Computed values

* WRh intermetallic in #51, (100) surface plane, thickness t = 13.2 Å: r2SCAN+rVV10 theoretical band-gap energy 0.00 eV; vs experiment: bulk WRh (phase not stated): band gap = 0 eV (a metal, no gap)
* CaAl2Si2-type BaMg2As2 in P-3m1, (11-20) surface, 13.4 Å film: HSE12s+SOC theoretical band-gap energy 1.86 eV
* Ta2NiSi2 in C2/m, (001) surface, 8.0 Å film: TASK theoretical band-gap energy 0.00 eV
* Fe4Pt2Pd3 intermetallic in #12: DFT (LDA) theoretical band-gap energy 0.00 eV
* Zn2Ga2Al3 intermetallic in #12: DFT-HSE06 theoretical band-gap energy 0.00 eV
* Fe3Sn intermetallic, film, in (10-10) orientation,, around 9 angstroms thick, outermost tin swapped out for germanium: DFT-PBEsol theoretical band-gap energy 0.00 eV
* indium scandium oxide (InScO3) in #160, (11-20) surface plane, thickness t = 6.8 Å: DFT-PBEsol theoretical band-gap energy 2.34 eV
* VMo11 in Immm, (001) surface, 19.8 Å film: HSEsol theoretical band-gap energy 0.00 eV
* Ag9Cu in Pmmm, (110) surface, 4.6 Å film: HSE12s theoretical band-gap energy 0.00 eV
* Al5NP3As in Imm2, (100) surface, 5.6 Å film: rMS-RPBEl (remark: doubtful: so small a gap may close between the k-points) theoretical band-gap energy 0.02 eV
* Ba4Sr8MgIn3 intermetallic in #107: HISS+SOC theoretical band-gap energy 0.00 eV
* Sc2Cr2CSi2 in C2/m: HISS theoretical band-gap energy 0.00 eV
* ordered Hf1.75Ti1.25N4 in #6: DFT-r2SCAN theoretical band-gap energy 0.94 eV
* RbScO2, (110) film, about 10 Å thick (on the ordered crystal's own axes), with Cs for the outermost Rb: DFT-HSE06 theoretical band-gap energy 3.77 eV
* cadmium mercury zinc sulfide (CdHg2Zn2S5) in #160: DFT-HSE06 theoretical band-gap energy 1.26 eV
* ordered PbS0.75Se0.25 in #11: DFT-HSE06 theoretical band-gap energy 0.83 eV
* SrGe2As2 in #166, nanosheet, thickness of 3 layers: LDA (VWN) theoretical band-gap energy 0.00 eV
* K2HgCl4 in C2/m: DFT (LDA) theoretical band-gap energy 2.27 eV
* Bi3AsSe2(010) in #15, thickness t = 20.7 Å: HISS theoretical band-gap energy 0.00 eV
* KNaMnH6 in F-43m: DFT-HSE06 theoretical band-gap energy 4.43 eV
* niobium molybdenum germanide (Nb2MoGe6) in #21, (001) surface plane, thickness t = 6.7 Å: DFT (LDA) theoretical band-gap energy 0.00 eV
* GeSiC in #119: DFT-PBEsol theoretical band-gap energy 0.00 eV
* vanadium molybdenum phosphide (VMoP2) in #164, (10-10) surface plane, thickness t = 8.1 Å: DFT-r2SCAN theoretical band-gap energy 0.00 eV
* magnesium lanthanum palladium germanide (MgLaPd2Ge2), film, in (10-10) orientation,, ≈8-Å-thick layer with the outermost Pd substituted by Pt, indices in the ordered crystal's lattice basis: DFT-r2SCAN theoretical band-gap energy 0.00 eV